First-principles data

the reaction SiBr2CH3* → CH3* + SiBr2* on Si-terminated Mo5Si3(110) / optB88-vdW//rev-vdW-DF2 (remark: not checked against measurements) / reaction energy E_rxn, non-interacting separate adsorbates -0.14 eV
6-atom palladium nucleus on the clean ZrN(100) surface, unreacted with the surface / r2SCAN+rVV10 (remark: this method missed its lab check; the flat form isn't level) / heaped or upright form energy, taken relative to the flat-lying form -0.04 eV
amorphous In-Zn oxide (In:Zn = 1:5), Zn atom (bonded to 4 O; 3.82 Å from the defect) at an O vacancy (charge 0; the missing O was bonded to 2 In and 2 Zn; nearest metals In at 1.2 Å, Zn at 2.0 Å, In at 2.5 Å, Zn at 2.7 Å and Zn at 3.6 Å) / LAK on r2SCAN geometries (remark: such values missed their lab check; a learned potential made the glass) / ⁶⁷Zn NMR quadrupolar coupling parameter C_Q 13.0 MHz
hydroxylated (101) face of α-cristobalite (SiO2) bearing 4.9 Q³ silanols per nm², etch step (*O)3SiF + HF(g) + H2O(g) → (*O)2SiF2 + *OH + H2O(g) (HF breaking the Si-O back bond, with H2O as the proton's relay; biaxially strained by +2%), 1.70 nm² cell / HSE06-D3(BJ)//r2SCAN+rVV10 with a CCSD(T) cluster correction (remark: not checked against measurements; a better way to the gas may need less) / desorption energy of the gas-phase product 0.54 eV
a-Ga-Zn-O (cation ratio Ga:Zn = 1:2), O atom (of those within 4 Å) whose 1s level changes most at an O vacancy holding one H (charge -1; with two electrons trapped on metals) / HSE06 ΔSCF on r2SCAN geometries (remark: not checked against measurements; a learned potential made the glass; some sites may ionize in a larger cell; some sites include a lasting rearrangement of the glass; most sites are probably less stable than at charge +1) / site-to-site variation (1σ) in the O 1s core-level shift across 23 sites 0.35 eV
ZrB2 (P6/mmm), Mg migration by the vacancy mechanism, on Zr's site, paired with a vacancy of Zr, rich limits set by the pure elements or spontaneous vacancies, ignoring other compounds / PBEsol on r2SCAN geometries (remark: the same calculation in r2SCAN missed its lab check; may not be converged with the cell's size; diffusion in real samples may be far faster) / activation energy for diffusion including vacancy formation in the zirconium-rich limit 11.38 eV / activation energy for diffusion including vacancy formation in the boron-rich limit 8.14 eV
4H-silicon carbide (P6_3mc, no. 186), nitrogen–carbon defect pair (N_C–C_Si), 4H polytype, charge -1, Cs symmetry, atom: the defect's C, with 3 C as neighbours / r²SCAN / Einstein frequency along the stiffest axis (all other atoms fixed) 753 cm^-1 / Einstein wavenumber along the intermediate principal axis (all other atoms fixed) 748 cm^-1 / Einstein wavenumber along the softest principal axis (all other atoms fixed) 466 cm^-1
Ruddlesden-Popper Ba4Zr3O10, (001) film at +2% biaxial strain, space group Cmce, the ideal Ruddlesden-Popper cell's axes a ≤ b, single domain at 0 K and fixed strain / DFT-LDA (remark: not checked against measurements; its symmetry isn't settled) / smallest principal value of the zero-frequency dielectric tensor 24.3 / middle eigenvalue of the static dielectric tensor 64.4 / maximum principal static relative permittivity 169